We ran WC on orthorhombic BaPbTi2O6 (space group Amm2, #38) (+1.6% strain applied along the [010] axis) and found that its theoretical minimum direct band gap is 2.588 eV. We ran LDA on NiAuSn4 (space group P4/mmm) (on the lattice of NiAuIn4) and found that its N(E) within ~0.2 eV of EF is 0.422 states/eV per atom.